Computed values

According to GGA-PBEsol, a thin (001)-oriented layer of La3P2Pt3 (slab thickness of about 8 Å, indexed in the ordered cell, Pt atoms nearest the surface replaced with Au) has an E_vac − EF of 3.91 eV.
According to TASK, a Bi-on-Se substitution in a sheet of Se2Sn (sublattice concentration 1/24) (remark: doubtful) has an E_vac − EF of 5.75 eV.
According to r²SCAN, the (100) surface of Ca2Cu2Ga [Immm] (4.2 Å film) has an E_vac − EF of 2.86 eV.
According to optB88-vdW, the (110) tetragonal LaPRh surface [I41md] (4.3 Å thick layer) has an E_vac − EF of 3.16 eV.
At the optB86b-vdW level, the (0001) rhombohedral Al4CoIr2 surface [R-3m] (19.9 Å thick layer) shows an E_vac − EF of 4.57 eV.
According to optB86b-vdW, a (100) film of Rh2Ge (about 11 Å thick, with Au for the outermost Rh) has an E_vac − EF of 4.74 eV.
According to HSE, a (110) film of RhPtPd2Ga2 (about 7 Å thick (on the ordered crystal's own axes)) has an E_vac − EF of 4.63 eV.
At the r2SCAN+D3(BJ) level, the (100) surface of Y2Cu2O5 [C2/m] (11.5 Å film) shows an E_vac − EF of 4.90 eV.
At the r²SCAN level, the (11-20) surface of WB2 [R-3m] (11.7 Å film) shows an E_vac − EF of 4.44 eV.
At the GGA-PBEsol level, the (001) surface of K3WS4 [I-43m] (19.0 Å film) shows an E_vac − EF of 3.22 eV.
At the r²SCAN level, the (10-10) surface of Ti5Co [P63/mmc] (9.4 Å film) shows an E_vac − EF of 3.82 eV.
At the HSE level, the (101) tetragonal In5La4Y surface [P4/mmm] (11.2 Å thick layer) shows an E_vac − EF of 3.15 eV.
According to MGGAC, a thin (10-10)-oriented layer of Al6Cu3Sr2 (slab thickness of about 13 Å, indexed in the ordered cell, Cu atoms nearest the surface replaced with Ag) has an E_vac − EF of 3.15 eV.
At the HSE level, the (010) monoclinic Nb5V surface [C2/m] (20.4 Å thick layer) shows an E_vac − EF of 4.68 eV.
At the r²SCAN level, the (001) tetragonal La4OZn2 surface [I4/mmm] (7.3 Å thick layer) shows an E_vac − EF of 2.27 eV.
At the r²SCAN level, the (0001) trigonal Co9Ta2W surface [P-3m1] (18.6 Å thick layer) shows an E_vac − EF of 5.07 eV.